DFT results

| Crystal | Symmetry | Case | Theory | Remark | Result |
|---|---|---|---|---|---|
| HfSiO4 | I41/amd | Co on Hf's site, charge -3, spin 1, about C2v symmetry, nucleus: Si with 4 O at 1.59 to 1.64 Å, 3.77 Å from the atom with the most spin, mean of 2 alike | r2SCAN on HSE06 geometries | - | net spin on the atom (in its Voronoi cell) 0.000 electrons |
| C diffusion into the Si-terminated ZrSi2(021) surface | - | c shortest, b longest axis, 1.6 C nm⁻², surface minimum → subsurface minimum no more than 2.58 Å deep | BEEF-vdW on rescaled rev-vdW-DF2 geometries | not checked against measurements | overall barrier (without zero-point energy) 1.68 eV |
| cubic boron nitride | - | Mg_{B}-C_{N} pair, charge +1, spin 1/2, about C1 symmetry, nucleus: N with 3 B at 1.52 to 1.53 Å and 1 Mg at 1.93 Å, with the most spin | HSE06 | probably depends on the cell's size | principal ¹⁴N hyperfine value (smallest in size) -5.68 MHz; principal ¹⁴N hyperfine value (middle in size) -5.68 MHz; principal ¹⁴N hyperfine value (largest in size) 59.3 MHz; core-polarization part of the isotropic ¹⁴N hyperfine coupling -21.7 MHz |
| reaction Rh(C2H4)2(acac)* → Rh(CH3C(O)CHC(CH2)O)(C2H4)2* + H* on Rh(111) precovered with 6.4 CH3 per nm² | - | 1.57 nm² cell, acac: acetylacetonate | r2SCAN+rVV10//rev-vdW-DF2 | the same calculation in rev-vdW-DF2 missed its lab check on clean surfaces' barriers; the barrier may be too high, as the path starts above the reactants' lowest state; the slab's lower magnetic state isn't used; it binds differently on the clean surface | energy of the transition state less that on the clean surface, both relative to the gas 2.40 eV |
| amorphous In-Ga mixed oxide with a molar In-to-Ga ratio of 1:5 | - | O atom (neighbours Ga at 1.96 Å (which has 4 O), Ga at 1.98 Å (5 O), Ga at 2.07 Å (6 O), In at 2.28 Å (5 O); 2.75 Å from the defect) at an O vacancy holding one H (charge 0; as H on metal; the missing O was bonded to 3 Ga; nearest metals Ga at 1.8 Å, Ga at 2.1 Å, Ga at 2.1 Å, In at 3.2 Å and Ga at 3.4 Å) | r2SCAN | not checked against measurements; a learned potential made the glass; it may ionize in a larger cell; this form is never the stable one in HSE06 | isotropic ¹⁷O hyperfine coupling -53.4 MHz; principal ¹⁷O hyperfine value (smallest in size) -46.4 MHz; principal ¹⁷O hyperfine value (middle in size) -46.6 MHz; principal ¹⁷O hyperfine value (largest in size) -67.4 MHz |
| SiH3N(CH3)2* → N(CH3)2* + SiH3* on TaSi2(10-12) with Si termination and a CH3 precoverage of 7.9 per nm² | - | surface cell area 1.53 nm² | harmonic transition-state theory on r2SCAN+rVV10//rev-vdW-DF2 | the same calculation in rev-vdW-DF2 missed its lab check on clean surfaces' barriers; the surface itself rearranges; an adsorbed state may be short-lived; it may split as it lands; the layer has a lower arrangement that the search missed; the saddle has no imaginary mode on a rigid slab; the layer rearranges into a higher form than its reference, and a lower one may exist; may be too fast, as any rise to the separated fragments isn't counted | log10 of the forward rate constant in s⁻¹ (200 °C) -5.7; log10 of the forward rate constant in s⁻¹ (300 °C) -3.1; log10 of the forward rate constant in s⁻¹ (400 °C) -1.2 |
| bare Cu(111) | - | As atom (bonded to 2 H and C, and to Cu of the surface) of intact adsorbed AsH2(tBu), coverage 1.14 per nm² | PBEsol ΔSCF on r2SCAN+rVV10 geometries | its lab check passed, but had no case like this; its calibration, in a metal, may not carry over | core-level As 3d5/2 binding energy (from the Fermi level, calibrated to one measured line) 42.34 eV |
| amorphous In-Ga mixed oxide with a molar In-to-Ga ratio of 1:2 | - | O atom (bonded to 2 In and 2 Ga at 1.86 to 2.32 Å), no defects, quench #5 | r2SCAN with semicore states | such values missed their lab check; a learned potential made the glass | quadrupole coupling C_Q of ¹⁷O 2.07 MHz |
| Ru atom dissolved interstitially in amorphous CaMgSi2O6 | - | net charge +3, mean of per-cell minimum-energy sites | r2SCAN | a learned potential made the glass | Bader charge of Ru 1.55 e; net spin moment 2 μB |
| a Si vacancy near the interface of SiO2 on Si(001) (model 3) | - | 7.6 Å into the Si from interface 1, at a site bonded to 4 Si | HSE06 | one site in one model; one charge is only metastable; this method missed its lab check | transition level above valence band of Si (+2/+1) -0.24 eV; transition level below conduction band of Si (+2/+1) 1.37 eV; transition level above valence band of amorphous SiO2 (+2/+1) 3.17 eV; transition level below conduction band of amorphous SiO2 (+2/+1) 4.30 eV |
| β-Ga2O3 (C2/m) with 4.17% Te occupancy of the Ga sublattice (N_Te = 1.6×10²¹ cm⁻³) | - | r2SCAN cell dimensions of the dopant-free crystal, periodic neutral dopants on 6-coordinate sites with O ligands, local point group m, spin-orbit effects excluded | TASK on r2SCAN geometries | not checked against measurements; another form is close in energy, and other methods may prefer it | calculated mean energy of the minority-spin impurity band in the gap (above the valence band edge) 1.46 eV; calculated bottom of the minority-spin impurity band in the gap (above the valence band edge) 1.24 eV; calculated top of the minority-spin impurity band in the gap (above the valence band edge) 1.54 eV; filling of the minority-spin impurity band in the gap 100 %; share on Te of the minority-spin impurity band in the gap 26 %; share on Te's neighbors of the minority-spin impurity band in the gap 62 % |
| amorphous indium gallium zinc oxide with an atomic ratio of In:Ga:Zn = 3:2:1 | - | O atom (bonded to 1 In, 1 Ga and 2 Zn; to 2 Ga and 1 Zn without the defect; 3.62 Å from the defect) at interstitial H (charge -1; as a hydroxyl; nearest metals Ga at 2.3 Å, In at 2.5 Å, Ga at 2.5 Å, In at 2.6 Å and In at 2.9 Å) | LAK on r2SCAN geometries | such values missed their lab check; a learned potential made the glass; metals trap two of the electrons, and in HSE06 such forms are almost never as stable as charge +1; includes a lasting rearrangement of the glass | quadrupole coupling C_Q of ¹⁷O 3.04 MHz |